Task: estimate the PBE+rVV10L result for V_Ta^{0} (site 2 of 2) in LiAgTa2O6 (lithium silver tantalum oxide) in No. 146 (40-atom supercell, elemental reference states) (remark: doubtful: it includes the strain energy of another functional's geometry).
Answer: formation enthalpy 13.21 eV

Q: What does r²SCAN give for MgHgCd2Te4 (magnesium mercury cadmium telluride) in No. 82?
A: The electron effective mass is 0.10 m_0.